DFT results

formula, space group, case, theory, remark, result, expt.
HfVSnS6, R3, -, r2SCAN+D3(BJ), without LO-TO splitting, highest zone-center phonon frequency 351 cm-1, -
MgGa4P4S, R3m, on the lattice of CdGa4P4S, DFT-HSE06, -, computed band gap 2.09 eV, -
Sr4AsSbBr2, P2/m, -, DFT-r2SCAN, -, static dielectric constant 13.1, -
InGa2P3, Pmm2, on the lattice of InGa2As3, AM05, -, computed band gap 0.50 eV, -
barium aluminum niobate, P4/mmm, -, DFT-PBEsol, -, lowest optical phonon at the zone centre (negative if imaginary) 56.47 cm⁻¹, -
HfTa2, P6/mmm, -, PET-OMat-S (machine-learned potential), -, lowest optical phonon at the zone centre (negative if imaginary) -106.5 cm⁻¹, -
ScZrAl, I4mm, -, DFT-PBEsol, -, bulk modulus 89 GPa, -
wurtzite zinc monoxide, P63mc, -1% uniaxial strain along [11-20], DFT-PBEsol, -, lowest optical phonon at the zone centre (negative if imaginary) 87.00 cm⁻¹; mean lattice thermal conductivity at 300 K 46.24 W/(m K); lattice thermal conductivity across the c axis at 300 K 44.20 W/(m K); lattice thermal conductivity along the c axis at 300 K 50.32 W/(m K); mean lattice thermal conductivity at 300 K with a single isotope of each element 51.25 W/(m K), "unstrained ZnO (P63mc): thermal conductivity = 54 W/(m K) (single crystal, along c, 300 K); unstrained ZnO (wurtzite, P63mc): thermal conductivity = 0.54 W/(cm K) (approximate value), thermal conductivity = 60 W/(m K) (in the basal plane)"